Ta3Pd2 [I4/mmm], -1% biaxial strain in the (001) plane by r2SCAN+SOC -> density of states within about 0.2 eV of the Fermi level 0.643 states/eV per atom, mean in-plane stress, positive in tension -2.596 GPa
TaCu3 [P4/mmm] by WC -> density of states within about 0.2 eV of the Fermi level 0.580 states/eV per atom, mean Fermi velocity 5.185 10⁵ m/s
Pd3PtSn4 [Pm] by LDA -> density of states within about 0.2 eV of the Fermi level 0.263 states/eV per atom
AgCuSn [No. 139] by r2SCAN -> density of states within about 0.2 eV of the Fermi level 0.305 states/eV per atom
HfRuCoAl [No. 216], cell parameters taken from HfRuIrAl by LDA -> density of states within about 0.2 eV of the Fermi level 0.131 states/eV per atom, largest spin moment on one atom 0.000 μB
L12 MnNi$_{3}$, uniaxially strained by +2% along [001], zero transverse strain by TM -> density of states within about 0.2 eV of the Fermi level 0.737 states/eV per atom, mean Fermi velocity 3.319 10⁵ m/s, spin polarisation near the Fermi level 6.35 %, largest spin moment on one atom 3.350 μB, energy relative to the unstrained cell 3.800 meV/atom, uniaxial stress, positive in tension 6.290 GPa [experiment: unstrained MnNi3 (Pm-3m): ordered moment = 3.18 μB (for Mn, ordered alloy, average Mn moment)]
SrMgSi$_{3}$ [No. 119], cell parameters taken from SrMgAl$_{3}$ by rSCAN -> density of states within about 0.2 eV of the Fermi level 0.264 states/eV per atom
In$_{4}$BiSb$_{3}$ [No. 107] by vdW-DF-cx (remark: doubtful: it relaxed to a cell whose proportions differ from the given one's by over 8%) -> density of states within about 0.2 eV of the Fermi level 0.320 states/eV per atom
PtNiGe$_{2}$Si$_{2}$ [No. 166], uniaxially strained by +1.2% along [0001] by PBEsol -> density of states within about 0.2 eV of the Fermi level 0.341 states/eV per atom, energy relative to the unstrained cell 0.450 meV/atom, uniaxial stress, positive in tension 0.628 GPa
RuWP$_{2}$ [No. 194] by r2SCAN -> density of states within about 0.2 eV of the Fermi level 0.438 states/eV per atom
LaRuAs$_{2}$ [No. 166] by optB88-vdW -> density of states within about 0.2 eV of the Fermi level 0.595 states/eV per atom, mean Fermi velocity 4.025 10⁵ m/s
AgGeSeS2 [C2/m], +1.5% biaxial strain in the (001) plane by LDA -> density of states within about 0.2 eV of the Fermi level 0.592 states/eV per atom
Cu$_{5}$Sn [No. 155], cell parameters taken from Cu$_{5}$Ge by PBEsol -> density of states within about 0.2 eV of the Fermi level 0.262 states/eV per atom, Drude plasma energy (mean over directions) 6.985 eV, Drude plasma energy (in the basal plane) 7.090 eV, Drude plasma energy (along c) 6.771 eV, resistivity times mean free path, ρλ (mean over directions) 9.557 10⁻¹⁶ Ω m², resistivity times mean free path, ρλ (in the basal plane) 8.912 10⁻¹⁶ Ω m²
Ni2AgIn3 [Cmmm] by rMGGAC -> density of states within about 0.2 eV of the Fermi level 0.431 states/eV per atom
Ti2ZrC3 [Immm] by r2SCAN -> density of states within about 0.2 eV of the Fermi level 0.134 states/eV per atom, Drude plasma energy (mean over directions) 3.479 eV, resistivity times mean free path, ρλ (mean over directions) 26.53 10⁻¹⁶ Ω m²
TaRh [P4/mmm] by HSEsol -> density of states within about 0.2 eV of the Fermi level 0.569 states/eV per atom, mean Fermi velocity 8.302 10⁵ m/s